DFT results

[B3LYP] BaPbTi2O6 in Amm2: computed minimum direct energy gap = 3.362 eV
[AM05] KTaS3 in R3m, at 6 GPa (remark: doubtful: the gap is so narrow that the bands may be crossed or inverted): computed minimum direct energy gap = 1.312 eV